First-principles data

* 3C-SiC, molybdenum-on-silicon substitution, lowest formation energy configuration for each q: r2SCAN (remark: not checked against measurements) relaxation volume for q = +1, EF at the VBM 6.2 Å^3, Ω_rel for q = +1 with EF at the conduction-band minimum 5.7 Å^3, (dE_f/dε_∥)_min over orientations, (001) biaxial strain, tension positive, q = +1, EF = E_VBM -135 meV/%, maximum dE_f/dε over defect orientations for biaxial tensile strain in the (001) plane, q = +1, EF at the VBM -86 meV/%, lowest slope of formation energy vs. tensile strain among defect orientations, uniaxial stress along [110], charge +1, Fermi level at the valence band maximum -71 meV/%, upper limit over orientations of the formation energy vs. tensile strain slope, uniaxial stress along [110], charge +1, Fermi energy at the valence band edge -46 meV/%
* monoclinic InGaZnO4 (space group P2/m), oxygen self-interstitial next to an aluminum-on-gallium substitution, cation-ordered phase, lowest-total-energy configuration at each defect charge: HSE06 (remark: not checked against measurements) relaxation volume for q = +1, EF at the VBM 10.6 Å^3, Ω_rel for q = +1 with EF at the conduction-band minimum 14.3 Å^3
* diamond cubic Si (space group Fd-3m), interstitial Be, in its lowest form at each charge: HSE06 relaxation volume for q = +1, EF at the VBM 4.6 Å^3, Ω_rel for q = +1 with EF at the conduction-band minimum 1.8 Å^3, formation energy shift per percent of tensile biaxial (001) strain, q = +1, at EF = EV -36 meV/%, lowest slope of formation energy vs. tensile strain among defect orientations, uniaxial stress along [110], charge +1, Fermi level at the valence band maximum -46 meV/%, upper limit over orientations of the formation energy vs. tensile strain slope, uniaxial stress along [110], charge +1, Fermi energy at the valence band edge 13 meV/%
* polar orthorhombic HfO2 (space group Pca2_1), titanium interstitial, at the energy minimum of the migration path: HSE06 (remark: depends on the cell's size; not checked against measurements) relaxation volume for q = +2, EF at the VBM 18.3 Å^3, Ω_rel for q = +2 with EF at the conduction-band minimum 21.1 Å^3